C10H8Br2N2Pb (C2/c)
functional: r2SCAN + SOC
valence-band spin-splitting energy: 0.00 meV
valence-band spin-splitting strength α<sub>v</sub>: 0.00 eV Å
SOC-induced conduction-band spin splitting: 0.00 meV
spin-splitting parameter α of the conduction band: 0.00 eV Å

Zn2MoO4(TeO3) (P21)
functional: r2SCAN + SOC
valence-band spin-splitting energy: 12 meV
SOC-induced conduction-band spin splitting: 11 meV
spin-splitting parameter α of the conduction band: 0.16 eV Å

Al<sub>3</sub>O<sub>3</sub>N (R-3m)
functional: r2SCAN + SOC
valence-band spin-splitting energy: 0.00 meV
valence-band spin-splitting strength α<sub>v</sub>: 0.00 eV Å
SOC-induced conduction-band spin splitting: 0.00 meV
spin-splitting parameter α of the conduction band: 0.00 eV Å

Cu<sub>2</sub>CdSnTe<sub>3</sub>S (Cm)
functional: r2SCAN + SOC
valence-band spin-splitting energy: 84 meV
valence-band spin-splitting strength α<sub>v</sub>: 1.8 eV Å
SOC-induced conduction-band spin splitting: 26 meV
spin-splitting parameter α of the conduction band: 0.86 eV Å

Na<sub>5</sub>Ti<sub>2</sub>F<sub>13</sub> (C2/m)
functional: r2SCAN + SOC
valence-band spin-splitting energy: 0.00 meV
valence-band spin-splitting strength α<sub>v</sub>: 0.00 eV Å
SOC-induced conduction-band spin splitting: 0.00 meV
spin-splitting parameter α of the conduction band: 0.00 eV Å

Ge<sub>3</sub>As<sub>2</sub>P (C2/m)
functional: r2SCAN + SOC
valence-band spin-splitting energy: 0.00 meV
valence-band spin-splitting strength α<sub>v</sub>: 0.00 eV Å
SOC-induced conduction-band spin splitting: 0.00 meV
spin-splitting parameter α of the conduction band: 0.00 eV Å

Ag2CdPdCl6 (P1)
functional: r2SCAN + SOC
valence-band spin-splitting energy: 9 meV
valence-band spin-splitting strength α<sub>v</sub>: 0.14 eV Å
SOC-induced conduction-band spin splitting: 0.00 meV

La<sub>3</sub>ScSe<sub>6</sub> (Cmc2<sub>1</sub>)
functional: r2SCAN + SOC
valence-band spin-splitting energy: 12 meV
valence-band spin-splitting strength α<sub>v</sub>: 0.10 eV Å
SOC-induced conduction-band spin splitting: 4 meV

β-sodium metavanadate
functional: r2SCAN + SOC
valence-band spin-splitting energy: 0.00 meV
valence-band spin-splitting strength α<sub>v</sub>: 0.00 eV Å
SOC-induced conduction-band spin splitting: 0.00 meV
spin-splitting parameter α of the conduction band: 0.00 eV Å

C14H11NO2S (P-1)
functional: r2SCAN + SOC
valence-band spin-splitting energy: 0.00 meV
valence-band spin-splitting strength α<sub>v</sub>: 0.00 eV Å
SOC-induced conduction-band spin splitting: 0.00 meV
spin-splitting parameter α of the conduction band: 0.00 eV Å

PtCaH6 (No. 166)
functional: r2SCAN + SOC
valence-band spin-splitting energy: 0.00 meV
valence-band spin-splitting strength α<sub>v</sub>: 0.00 eV Å
SOC-induced conduction-band spin splitting: 0.00 meV
spin-splitting parameter α of the conduction band: 0.00 eV Å

mullite-type Bi<sub>2</sub>Ga<sub>4</sub>O<sub>9</sub>
functional: r2SCAN + SOC
valence-band spin-splitting energy: 0.00 meV
valence-band spin-splitting strength α<sub>v</sub>: 0.00 eV Å
SOC-induced conduction-band spin splitting: 0.00 meV
spin-splitting parameter α of the conduction band: 0.00 eV Å